First-principles data

low-density non-crystalline InGaZnO<sub>4</sub> (mass density 4.75 g/cm³), O atom (neighbours Ga at 1.85 Å (which has 4 O), Zn at 2.00 Å (4 O), In at 2.11 Å (5 O)), quenched structure 1, no defects | LAK ΔSCF on r2SCAN geometries (remark: not checked against measurements; a learned potential made the glass) | O 1s BE shift vs. mean O BE of the defect-free film -0.11 eV
Ca3Hg2 in P4/mbm, r2SCAN structure | PBEsol | average Fermi velocity 4.92 ×10⁵ m/s
Ta(NH)Cl<sub>4</sub>* → TaCl<sub>4</sub>* + NH* on TaN(10-11) (ε phase, N-term.) | harmonic transition-state theory on optB88-vdW//rev-vdW-DF2 (remark: the same calculation in rev-vdW-DF2 missed its lab check on barriers; the barrier may be far too high, as the path may not begin at the reactant's lowest pose) | log₁₀(k_−1/s⁻¹), reverse step, per site with θ = 1 for each reacting adsorbate, T = 300 °C -5.3
amorphous In-Ga-Zn oxide (In:Ga:Zn = 2:2:1), In atom (neighbours O at 2.11, 2.12, 2.14, 2.17 and 2.18 Å; nearest metal Zn at 3.13 Å; 3.02 Å from the defect) at interstitial H (charge +1; as a hydroxyl; nearest metals In at 2.5 Å, In at 2.7 Å, In at 2.7 Å, In at 2.7 Å and Zn at 2.7 Å) | HSE06 ΔSCF on r2SCAN geometries (remark: not checked against measurements; a learned potential made the glass; includes a lasting rearrangement of the glass; without the cell's charged background, about 0.2 eV higher per unit of positive charge) | In 3d BE shift vs. mean In BE of the defect-free film 0.12 eV
slab model of the orthorhombic Pca21 ZrO<sub>2</sub> (001) surface (free-standing, 6 cation layers), polar axis [001], O → N on the + face and O → F on the − face, 1 each per 27 Å² | r2SCAN+rVV10 (remark: not checked against measurements) | ⟨q<sub>Bader</sub>⟩ of cations in cation layer 1 (numbered from the surface that P points to) 2.52 e | ⟨q<sub>Bader</sub>⟩ of cations in cation layer 2 (numbered from the surface that P points to) 2.60 e | ⟨q<sub>Bader</sub>⟩ of cations in cation layer 3 (numbered from the surface that P points to) 2.67 e | ⟨q<sub>Bader</sub>⟩ of cations in cation layer 4 (numbered from the surface that P points to) 2.68 e | ⟨q<sub>Bader</sub>⟩ of cations in cation layer 5 (numbered from the surface that P points to) 2.68 e | ⟨q<sub>Bader</sub>⟩ of cations in cation layer 6 (numbered from the surface that P points to) 2.65 e
free-standing GaS monolayer with an O adatom | HSE06 (remark: the same atoms are lower as another defect; such sites, shapes and spins missed their lab check) | total magnetic moment (spin only) in charge state -2 0.0 Bohr magnetons | d<sub>NN</sub>(O–S), q = -2 1.60 angstrom | vertical distance of O above the outermost atomic plane, charge -2 0.71 angstrom | Bader (QTAIM) charge of the O atom, q = -2 -1.26 e
gaseous pyrazole | binary-encounter-Bethe (BEB) theory on Hartree-Fock orbitals with an ωB97M-V threshold (remark: not checked against measurements) | electron energy at which the ionization cross section peaks 80 eV
α-quartz SiO<sub>2</sub>, complex formed by an oxygen vacancy and hydrogen at an interstitial site, charge -1, C1 symmetry, local vibrational mode: the 2nd highest of 2, in a phonon gap | HSE06 at r2SCAN's lattice (remark: its lab check passed, but had no case like this) | harmonic wavenumber 994 cm⁻¹
elementary step *Al(N(CH<sub>3</sub>)<sub>3</sub>) → *Al + *N(CH<sub>3</sub>)<sub>3</sub> over Rh(111) | optB88-vdW//rev-vdW-DF2 (remark: the same calculation in rev-vdW-DF2 missed its lab check) | transition-state energy relative to the adsorbed reactant 1.07 eV
gas-phase dissociation IrCp(CO)(N2)⁻ (in loosely held pieces) → Ir(CO)(N2) + Cp⁻ | ωB97M-V//ωB97X-D3(BJ) (remark: not checked against measurements) | E<sub>diss</sub> at 0 K 1.92 eV
electron-attachment-induced cleavage of vapor-phase ZrO<sub>2</sub> into neutral ZrO and the atomic oxygen anion | ωB97M-V//ωB97X-D3(BJ) (remark: not checked against measurements; a ground state's spin is unsure; spin-contaminated) | thermochemical threshold E<sub>th</sub>(0 K) 4.92 eV
gaseous MoO(OH)2, name: dihydroxooxomolybdenum | ωB97M-V//ωB97X-D3(BJ) (remark: a ground state's spin is unsure) | ground-state multiplicity 3
ZnO (P63mc) with Sn on 2.78% of the Zn sites (1.2×10²¹ cm⁻³), periodic array of neutral dopants, at the undoped r2SCAN lattice, no spin-orbit coupling | r²SCAN (remark: not checked against measurements; one dopant per cell can't show mixed charge states) | number of free carriers each dopant contributes to the host bands 0.00
gaseous [InI3]2, name: indium triiodide dimer | ωB97M-V//ωB97X-D3(BJ) (remark: not checked against measurements) | vertical ionisation energy (VIE) 9.21 eV | AIE (cation rearranges) 8.48 eV | adiabatic electron affinity (EA_a) 2.77 eV
amorphous Al<sub>2</sub>O<sub>3</sub> with 7.2 OH groups/nm², S atom (in a molecule with no bond to the surface; bonded to 2 C) of intact adsorbed thiophene, θ = 0.90 nm⁻² | r2SCAN+rVV10 (remark: one small patch, and a learned potential made the glass; the surface is metastable, as it has a lower form; a bond of the surface opens) | internuclear distance of the sulfur-carbon bond 1.71 angstrom | height h above the top non-H atom of the adsorbate-free slab 0.5 angstrom
baddeleyite-type HfO<sub>2</sub>, aluminum on the hafnium site, +1 charge state, 1 × 10²⁰ defects per cm³, excluding scattering by free carriers, isotropic average | HSE06 (partly with r2SCAN force constants) + T-matrix and Boltzmann transport (remark: the same calculation in r2SCAN missed its lab check on dopants that give free carriers; the defect's scattering is probably a little low; the host's anharmonic force constants fit less well than usual; rough, as a distortion around the defect is nearly unstable) | lattice thermal conductivity at room temperature with a boundary scattering length of 20 nm 4.40 W/m·K | lattice thermal conductivity at room temperature with a boundary scattering length of 100 nm 6.16 W/m·K | lattice thermal conductivity at room temperature with a boundary scattering length of 1000 nm 8.16 W/m·K